{"compound": "cubic MgZn7Se8", "space_group": "F-43m, #216", "system": "As-on-Mg substitution, alloy with an ordered atomic arrangement", "method": "DFT (r2SCAN)", "nearest-neighbor As-Zn distance (charge state -1) [Å]": 2.49, "off-centre displacement of the As atom at charge -1 [Å]": 0.86}